DFT results

Compound  Space group  System  Method  Remark  Result  observed
LiCo2Si  Fm-3m  -  HSE12s  -  VRH Poisson's ratio 0.197; polycrystalline longitudinal sound velocity 7.785 km s⁻¹; polycrystalline shear wave velocity 4.784 km s⁻¹; θ_D from elastic constants 738.7 K  -
MnCoSi  P63/mmc  -  PBEsol  -  ρ 7.217 g/cm3; average nearest-neighbor distance 2.327 Å; lattice constant a 3.920 Å; c-axis length 4.909 Å; mean bond length at the Si site for 11-fold coordination 2.468 Å  a = 4.03, c = 5.29 Å (hexagonal Ni2In type, 1273 K)
tetragonal PbMgP2  No. 122  -  rSCAN  -  V/N 26.4 Å³ per atom  -
CaCoAuSi2  I-4m2  -  HSEsol  -  mean density of states in a window of roughly ±0.4 eV centred on E_F 0.299 states/eV per atom; spin polarisation of the electronic states near the Fermi level -12.66 %; maximum site-projected spin moment 1.891 Bohr magnetons  -
C11b molybdenum digermanide  -  -  PBEsol  -  mean density of states in a window of roughly ±0.4 eV centred on E_F 0.259 states/eV per atom  -
orthorhombic Zn2Ni2SrBaSi2Ge2  No. 21  1 + 1 superlattice  LDA  -  mean density of states in a window of roughly ±0.4 eV centred on E_F 0.373 states/eV per atom  -
MgIr2Sn2  Pmmn  -  LDA  doubtful: it includes the strain energy of another functional's geometry  E_form -0.34 eV atom⁻¹  -
tetragonal InCu3  No. 139  -  HSE06  -  calculated VBM–CBM gap 0.00 eV  -
Heusler SnCo2Mn  -  -  PBEsol  -  mean density of states in a window of roughly ±0.4 eV centred on E_F 0.441 states/eV per atom; spin polarisation of the electronic states near the Fermi level 48.82 %; maximum site-projected spin moment 3.146 Bohr magnetons  ordered moment 4 μB (L2_1, for Mn)
tetragonal Bi2Zn2Ba  No. 139  -  HSE06  doubtful: it includes the strain energy of another functional's geometry  E_form -0.46 eV atom⁻¹  -
cubic perovskite potassium niobate  -  -  GW (G0W0 from HSE06)  -  calculated VBM–CBM gap 2.98 eV  -
monoclinic Pb3In3Ir4  No. 10  1 + 1 superlattice  HISS+SOC  -  mean density of states in a window of roughly ±0.4 eV centred on E_F 0.338 states/eV per atom  -